{"formula": "bismoclite (bismuth chloride oxide)", "xc": "PBE+D3(BJ)", "static dielectric constant": 40}
{"formula": "HfNb2O10Zr2", "sg": "R-3m", "xc": "DFT (PBE)", "average volume per atom [Å³ per atom]": 11}